Computed values

Q: What does r²SCAN give for hexagonal gadolinium oxysulfide (P-3m1)?
A: The bulk modulus is 121 GPa.

Task: estimate the r²SCAN result for Rb4Sn (Im-3m).
Answer: energy of formation 0.0 eV/atom

Q: What does r²SCAN give for FeLiS2 (R3)?
A: The density is 2.19 g/cm³ and the cohesive energy is 3.89 eV/atom.

Q: What does r²SCAN give for GaNi2U (P63/mmc)?
A: The density is 11.05 g/cm³, the energy above competing phases is 10 meV/atom, the cohesive energy is 4.77 eV/atom and the states at Fermi level is 0.72 per eV per atom.

Task: estimate the r²SCAN result for half-Heusler NiMgSb.
Answer: energy of formation -0.4 eV/atom

Q: What does r²SCAN give for SnHf3N (Cmcm)?
A: The net moment is 0.0 μB/atom.

Task: estimate the PBE result for inverse spinel nickel cobaltite (Imma).
Answer: net moment 0.0 μB/atom
When NiCo2O4 (spinel, Fd-3m) is measured, the saturation moment per atom is 0.214 μB.

Task: estimate the r²SCAN+U result for VFe3O6 (C2).
Answer: largest atomic moment 3.91 μB and magnetisation 0.00 T